First-principles data

Co4Pd3Pt (Cm) by PBEsol → mean distance from Pt to its 13 nearest neighbours 2.685 Å, mean distance from Pd to its 13 nearest neighbours 2.685 Å